Relaxed structures from a DFT study of interstitial H near the interface of orthorhombic Hf0.5Zr0.5O2(100) on amorphous SiO2

They can include metastable forms and reference structures, such as a clean host or a free molecule. Learned potentials proposed many of the starting structures, and made any amorphous part.

A periodic cell (HHf50O348Si74Zr50, charge -1), relaxed in HSE06:
523
Lattice="11.3553 11.343 0 -11.2586 11.343 0 0 0 25.8547" pbc="T T T"
O -1.614 7.977 0.027
O -1.56 19.325 0.023
O -0.101 10.247 0.058
O -0.047 21.591 0.059
O 2.886 5.997 0.172
O -6.346 7.645 0.247
O 4.96 7.643 0.241
O -4.511 12.407 0.183
O 6.8 12.4 0.183
O 2.939 17.34 0.158
O 0.351 6.779 0.327
O -4.033 8.846 0.269
O 7.274 8.844 0.252
O -1.942 13.228 0.285
O 9.368 13.226 0.284
O 0.408 18.127 0.317
O -8.847 10.923 0.384
O 2.455 10.921 0.378
O -6.353 15.48 0.412
O 4.957 15.478 0.411
Zr -2.189 4.12 0.968
Hf 1.099 4.972 0.973
Zr -8.844 13.175 0.968
Zr 2.461 13.174 0.964
Zr -2.137 15.469 0.959
Hf 1.151 16.32 0.969
Hf -7.741 9.3 1.081
Hf 3.562 9.297 1.073
Zr -0.01 8.589 1.215
Zr 0.043 19.932 1.214
Zr 4.652 5.839 1.314
Zr -4.468 10.691 1.296
Zr 6.841 10.682 1.293
Zr 4.7 17.18 1.31
Hf -3.077 7.394 1.417
Hf -0.797 11.944 1.446
Hf 10.514 11.944 1.448
Hf -5.344 14.128 1.373
Hf 5.965 14.123 1.373
Hf -3.026 18.739 1.405
O -2.513 10.748 1.757
O 8.797 10.749 1.753
O -7.014 12.959 1.79
O 4.292 12.959 1.785
O -0.343 15.053 1.846
O -0.394 3.707 1.854
O -4.714 6.204 1.881
O 1.862 8.458 1.894
O -4.661 17.547 1.872
O 1.914 19.8 1.894
O 2.017 3.406 2.447
O -5.984 10.088 2.415
O 5.318 10.088 2.407
O -3.567 14.67 2.435
O 2.067 14.747 2.447
O 7.738 14.667 2.439
O 0.935 1.091 2.466
O 0.982 12.432 2.46
O -2.418 5.61 2.598
O -1.398 7.928 2.573
O -2.364 16.954 2.583
O -1.352 19.274 2.566
O 3.203 5.585 2.666
O -7.15 7.918 2.675
O 4.156 7.916 2.662
O -0.279 10.23 2.698
O 3.248 16.928 2.658
O -0.226 21.574 2.699
O -4.783 12.367 2.753
O 6.522 12.365 2.754
O 0.707 6.149 2.94
O 7.488 8.705 2.949
O 0.756 17.497 2.931
O -3.816 8.694 2.967
O -8.288 10.744 3.031
O 3.016 10.744 3.024
O -5.963 15.395 3.002
O 5.343 15.395 3.002
O -1.512 1.629 3.109
O -1.463 12.975 3.105
Zr 0.26 2.849 3.631
Zr 2.428 7.328 3.629
Zr -6.663 11.854 3.628
Zr 4.64 11.851 3.622
Zr 0.307 14.193 3.624
Zr 2.473 18.671 3.63
Zr -4.245 5.119 3.666
Zr -2.035 9.693 3.74
Zr 9.272 9.696 3.733
Zr -4.193 16.463 3.658
Hf 3.433 4.081 4.03
Hf -0.996 6.3 4.031
Hf -5.651 8.593 3.977
Hf 5.654 8.595 3.966
Hf -10.045 10.883 3.995
Hf 1.259 10.882 3.989
Hf -3.305 13.158 4.03
Hf 8.001 13.156 4.033
Hf 3.481 15.424 4.026
Hf -0.949 17.645 4.023
O -0.955 4.247 4.528
O -5.464 6.54 4.481
O 5.84 6.541 4.466
O 1.265 8.799 4.508
O -3.193 11.107 4.534
O 8.115 11.107 4.532
O -7.743 13.338 4.466
O 3.57 13.341 4.464
O -0.903 15.592 4.52
O 1.314 20.143 4.509
O 0.518 1.285 5.033
O -6.233 10.348 5.032
O 5.074 10.348 5.026
O 0.566 12.628 5.026
O 2.763 5.821 5.126
O -1.727 8.095 5.063
O -3.951 14.908 5.059
O 7.355 14.906 5.064
O 2.812 17.162 5.122
O -1.678 19.441 5.054
O 1.689 3.554 5.234
O -2.824 5.826 5.23
O 1.74 14.895 5.232
O -2.774 17.172 5.208
O -7.346 8.081 5.277
O 3.958 8.082 5.259
O -0.576 10.377 5.279
O -5.052 12.64 5.344
O -0.531 21.722 5.28
O 6.259 12.639 5.351
O 0.2 6.538 5.718
O -4.326 8.83 5.669
O 6.979 8.829 5.654
O -8.818 11.098 5.713
O 2.491 11.102 5.702
O -6.562 15.612 5.711
O 4.748 15.615 5.711
O 0.249 17.883 5.708
O -2.074 13.374 5.75
O 9.233 13.376 5.755
Zr -2.191 4.085 6.311
Zr 4.585 6.351 6.29
Zr 0.092 8.632 6.285
Zr -4.446 10.895 6.297
Zr 6.865 10.888 6.295
Zr -8.946 13.149 6.295
Zr 2.361 13.147 6.289
Zr -2.146 15.432 6.303
Zr 4.627 17.69 6.297
Zr 0.127 19.977 6.281
Hf -3.178 7.433 6.601
Hf -7.655 9.685 6.623
Hf 3.651 9.684 6.613
Hf -0.889 11.98 6.619
Hf 10.415 11.978 6.626
Hf -3.134 18.774 6.591
Hf 1.376 5.144 6.671
Hf -5.395 14.23 6.673
Hf 5.913 14.229 6.672
Hf 1.415 16.483 6.665
O -4.877 6.255 7.119
O 1.929 8.581 7.141
O -4.818 17.579 7.087
O 1.971 19.923 7.138
O -0.355 3.999 7.173
O -2.624 10.847 7.181
O 8.68 10.851 7.182
O -7.119 13.094 7.185
O 4.186 13.11 7.186
O -0.308 15.333 7.165
O 0.831 1.142 7.598
O -1.404 7.964 7.644
O -5.898 10.243 7.65
O 5.408 10.252 7.648
O 0.882 12.482 7.587
O -1.363 19.308 7.635
O 3.16 5.674 7.695
O -3.622 14.784 7.714
O 7.68 14.792 7.723
O 3.199 17.013 7.691
O -2.53 5.704 7.847
O 4.275 7.999 7.849
O -0.268 10.227 7.833
O -2.475 17.04 7.819
O -0.226 21.569 7.838
O 1.994 3.406 7.934
O -7.04 7.993 7.88
O 2.039 14.75 7.938
O -4.733 12.512 7.982
O 6.572 12.522 7.991
O 0.773 6.281 8.344
O -3.78 8.586 8.323
O 7.519 8.588 8.302
O 0.814 17.628 8.331
O -1.53 1.777 8.417
O -8.237 10.83 8.372
O 3.076 10.845 8.356
O -1.479 13.109 8.416
O -6.005 15.311 8.416
O 5.3 15.323 8.42
Zr -4.359 5.233 8.921
Zr 2.542 7.429 8.915
Zr -2.073 9.747 8.891
Zr 9.22 9.732 8.901
Zr -4.303 16.575 8.919
Zr 2.54 18.787 8.89
Zr 0.189 2.894 8.953
Zr -6.511 11.994 8.965
Zr 4.794 12 8.963
Zr 0.229 14.235 8.955
Hf -1.08 6.427 9.184
Hf -10.083 10.823 9.161
Hf 1.236 10.826 9.152
Hf -1.054 17.771 9.184
Hf -5.597 8.714 9.291
Hf 5.699 8.727 9.281
Hf 3.436 4.06 9.362
Hf -3.319 13.279 9.356
Hf 7.989 13.285 9.361
Hf 3.476 15.392 9.354
O 5.707 6.637 9.611
O -5.596 6.625 9.691
O 1.235 8.778 9.656
O 1.26 20.122 9.665
O -0.993 4.367 9.814
O -0.92 15.7 9.826
O -2.99 11.287 9.976
O 8.311 11.297 9.975
O -7.73 13.311 9.978
O 3.596 13.329 9.99
O 0.634 1.223 10.108
O 0.694 12.565 10.097
O -1.693 8.167 10.232
O -6.123 10.479 10.233
O 5.159 10.498 10.244
O -1.674 19.497 10.221
O 2.766 5.838 10.266
O 2.786 17.182 10.254
O -2.881 5.99 10.406
O -0.577 10.386 10.366
O -3.945 15.05 10.397
O 7.363 15.07 10.416
O -2.807 17.302 10.356
O -0.545 21.725 10.374
O 3.926 8.204 10.529
O 1.609 3.559 10.617
O -7.413 8.215 10.561
O -5.056 12.805 10.629
O 6.256 12.821 10.641
O 1.671 14.893 10.628
O -4.277 8.972 10.941
O 7.006 8.993 10.922
O 0.028 6.564 11.006
O 4.717 15.67 11.049
O 0.066 17.905 10.998
O -2.13 2.238 11.139
O -9.023 10.869 11.118
O 2.303 10.863 11.108
O -2.092 13.566 11.142
O -6.614 15.608 11.053
Zr 0.142 8.672 11.443
Zr -2.243 4.3 11.495
Zr 4.63 6.402 11.505
Zr -9.075 12.914 11.506
Zr 2.232 12.894 11.511
Zr -2.226 15.646 11.5
Zr 4.506 17.764 11.452
Zr 0.118 20 11.452
Zr -4.571 10.982 11.684
Zr 6.74 10.989 11.682
Hf -1.274 11.766 11.663
Hf 10.038 11.774 11.671
Hf 1.298 5.304 11.843
Hf -3.065 7.58 11.835
Hf 1.273 16.615 11.848
Hf -3.173 18.864 11.879
O -4.784 17.557 12.002
Hf -5.343 14.42 12.115
Hf 5.961 14.419 12.118
O -4.919 6.405 12.157
O 1.827 8.245 12.277
Hf -7.988 9.511 12.323
Hf 3.401 9.459 12.282
O 1.828 19.615 12.293
O -0.422 4.028 12.504
O -0.392 15.342 12.506
O 0.277 1.51 12.604
O -2.852 11.134 12.59
O 8.444 11.186 12.598
O 0.328 12.839 12.598
O 3.069 5.841 12.844
O 3.038 17.193 12.825
O -1.406 8.203 12.883
O -0.336 10.35 12.943
O -1.423 19.547 12.874
O -0.328 21.69 12.95
O -2.519 5.832 12.994
O -7.803 12.367 12.97
O 3.514 12.409 12.982
O -2.45 17.162 12.989
O 4.685 7.82 13.085
O -6.164 10.416 13.073
O 5.159 10.446 13.079
O -5.18 12.623 13.13
O 6.125 12.653 13.147
O -6.69 7.758 13.191
O -3.808 15.185 13.227
O 7.511 15.183 13.234
O 1.908 3.307 13.257
O 1.934 14.648 13.282
Si 0.295 2.905 13.397
Si 0.326 14.225 13.406
O -4.015 8.316 13.527
O 7.257 8.324 13.517
Si -5.195 7.268 13.569
O -6.711 14.768 13.594
O 4.585 14.816 13.581
O 0.842 5.879 13.756
Si -6.479 11.874 13.773
Si 4.828 11.894 13.782
O 0.834 17.21 13.765
Si -0.955 9.296 14.017
Si -0.974 20.631 14.011
Si -3.487 5.186 14.145
O 2.734 9.867 14.146
Si -3.519 16.585 14.092
Si 5.953 7.649 14.156
O -8.631 9.882 14.186
Si 2.317 6.142 14.312
Si 2.304 17.496 14.315
Si 3.172 3.529 14.382
Si 3.211 14.888 14.382
O -4.808 6.056 14.616
O -4.832 17.433 14.554
O 0.327 8.742 14.812
O 0.309 20.091 14.822
O -0.248 2.713 14.858
O -0.239 14.015 14.856
O -2.081 9.607 15.138
O 9.165 9.619 15.134
O 2.898 4.901 15.181
O 2.563 7.462 15.185
Si 1.903 8.948 15.156
O 2.933 16.268 15.168
O 2.54 18.812 15.196
Si 1.878 20.296 15.181
H 5.521 8.252 15.423
O -6.512 12.026 15.403
O 4.8 12.041 15.411
O -2.615 5.008 15.493
O -8.41 13.711 15.471
O 2.917 13.74 15.491
O -2.655 16.401 15.462
O -10.916 11.659 15.983
O 0.406 11.651 15.997
Si -0.24 1.8 16.185
Si -0.216 13.119 16.196
Si -7.174 13.179 16.36
Si 4.152 13.198 16.372
O -1.779 7.363 16.468
O -6.222 14.496 16.538
O -1.77 18.724 16.466
Si -2.066 8.954 16.633
O -1.767 12.92 16.604
O 9.56 12.973 16.584
O 5.12 14.504 16.554
Si -2.074 20.31 16.629
Si -1.9 5.779 16.735
O 1.816 9.571 16.672
Si -1.91 17.132 16.7
O 1.791 20.911 16.701
O -0.518 16.357 17.019
O -0.507 5.024 17.066
Si 0.579 10.497 17.144
Si 0.561 21.861 17.149
O 0.55 2.654 17.306
O 0.56 13.997 17.308
O -3.787 14.416 17.32
O -3.487 9.162 17.44
O 7.764 9.168 17.437
O -0.821 9.682 17.393
O 7.547 14.412 17.371
O -0.843 21.057 17.393
Si -5.245 14.926 17.747
Si 6.086 14.927 17.776
O -7.603 12.743 17.869
O 3.723 12.757 17.879
Si -2.583 13.516 17.858
Si 8.767 13.516 17.873
Si -0.215 3.821 18.124
O -2.681 5.572 18.119
Si -0.218 15.177 18.099
O -2.665 16.928 18.101
O -5.197 16.499 18.152
O 6.14 16.504 18.167
O 0.907 11.306 18.512
O -10.509 11.359 18.509
O -1.554 3.098 18.718
O -3.198 12.293 18.701
O 8.199 12.259 18.693
O -1.553 14.45 18.698
Si -4.202 8.922 18.903
Si 7.051 8.923 18.898
Si -3.973 5.814 19.017
O -5.722 14.091 19.045
Si -3.956 17.159 19
O 5.599 14.095 19.07
O -5.816 9.068 19.195
O 5.44 9.068 19.196
O 0.67 4.336 19.343
O -3.98 7.386 19.303
O 7.275 7.386 19.293
Si -7.029 13.193 19.336
Si 4.292 13.192 19.349
O 0.667 15.704 19.316
O 1.273 6.9 19.706
O 1.346 18.24 19.686
O -3.488 9.96 19.917
O 7.765 9.957 19.916
Si 0.327 10.944 19.975
Si -2.799 11.414 19.988
Si 8.503 11.384 20.009
O 0.657 20.712 20.034
Si 0.362 22.278 19.992
O 0.536 9.366 20.093
O -1.222 11.272 20.06
O -6.579 11.877 20.132
O 4.742 11.876 20.143
O 10.064 11.171 20.192
O -3.854 5.067 20.437
Si 1.167 5.434 20.384
O -8.192 8.702 20.421
O 3.069 8.726 20.431
O -7.98 14.004 20.386
O 3.338 13.998 20.398
O -3.816 16.412 20.418
Si 1.197 16.779 20.364
Si 1.535 8.232 20.59
Si -6.59 8.796 20.617
Si 4.674 8.796 20.621
Si 1.623 19.57 20.566
O 2.638 5.095 20.922
O 2.659 16.416 20.908
O -10.255 11.757 21.152
O 1.034 11.765 21.154
O -6.184 15.675 21.24
O 5.111 15.711 21.239
O -3.246 12.216 21.291
O 8.017 12.229 21.272
Si 3.556 3.893 21.436
O 5.182 7.45 21.367
O -6.076 7.457 21.37
Si 3.6 15.241 21.438
O 0.196 5.514 21.682
O -6.233 9.95 21.7
O 5.048 9.94 21.709
Si -6.574 11.516 21.713
Si 4.724 11.509 21.724
Si -4.678 15.955 21.7
Si 6.62 15.96 21.71
O 0.232 16.881 21.665
O 1.056 7.938 22.111
O 1.115 19.296 22.083
O -4.016 14.602 22.256
O 7.257 14.596 22.267
O -7.991 11.767 22.387
O 3.302 11.769 22.381
Si -4.01 13.008 22.435
Si 7.278 13.002 22.442
O -5.507 12.415 22.523
Si -9.566 11.979 22.58
Si 1.73 11.985 22.579
O 5.788 12.395 22.553
O -4.798 5.767 22.85
Si 0.458 6.615 22.85
O -4.756 17.113 22.831
Si 0.512 17.979 22.831
Si -5.821 7.025 22.912
Si 5.468 7.018 22.904
O 3.335 3.655 23.028
O 3.385 15.003 23.03
O 1.376 2.108 23.171
O 1.42 13.459 23.17
O 4.101 6.667 23.671
O -0.9 6.756 23.704
O -10.066 10.903 23.692
O 1.229 10.907 23.689
O 4.156 18.029 23.663
O -0.841 18.117 23.695
O -5.117 8.218 23.771
O 6.174 8.215 23.759
O -3.181 12.745 23.801
O 8.127 12.744 23.797
O 1.628 6.218 23.87
O 1.683 17.579 23.85
Si 2.485 2.837 24.146
Si 2.533 14.183 24.145
Si 2.841 6.938 24.684
Si 2.894 18.291 24.677
O -7.962 13.076 24.979
O 3.341 13.075 24.975
O 2.684 8.466 25.176
O 2.737 19.815 25.179
Si -1.107 6.437 25.296
Si -5.415 8.675 25.275
Si 5.888 8.672 25.265
Si -10.156 11.087 25.28
Si 1.144 11.088 25.278
Si -3.325 13.248 25.303
Si 7.985 13.243 25.302
Si -1.052 17.787 25.285
O 1.86 3.573 25.504
O 1.909 14.917 25.504
O -0.565 16.147 25.544
O -0.619 4.796 25.552
O -6.084 10.099 25.656
O 5.22 10.096 25.65
O -3.81 14.748 25.66
O 7.498 14.742 25.663
O 0.595 1.208 25.797
O -2.656 5.892 25.843
O 0.639 12.552 25.795
O -2.603 17.24 25.828
